compound	symmetry	system	functional	result
CsNi10Ge6	P4/mmm, no. 123	-	DFT-r2SCAN	net magnetization 0.00 μB per atom
TlAcS2	R-3m, no. 166	(0001) facet	r2SCAN+rVV10	ionization energy 4.90 eV